* Pd<sub>2</sub>O<sub>2</sub>F<sub>3</sub> (space group C2/c, #15): r2SCAN maximum integrated spin magnetization within an atomic sphere 0.30 μB
* La3SbSe2 (space group Immm), 121Sb Mössbauer spectrum: r2SCAN+rVV10 Sb isomer shift δ (vs. InSb) 1.17 mm/s, Sb quadrupole interaction eQV_zz -0.38 mm/s, principal component of the electric field gradient at the antimony site 0.86 ×10²¹ V/m², (V<sub>xx</sub> − V<sub>yy</sub>)/V<sub>zz</sub> at the Sb site 0.84
* Rh<sub>2</sub>La<sub>3</sub> (space group P-3m1, #164): r2SCAN volume-normalized absorption cross section of a small nanosphere in water (400–700 nm) 14 μm²/μm³, volume-normalized absorption cross section of a small nanosphere in water (700–1350 nm) 6.3 μm²/μm³
* IrLi<sub>2</sub>K<sub>2</sub>O<sub>4</sub> (space group C2/m, #12): r2SCAN electron effective mass 1.70 mₑ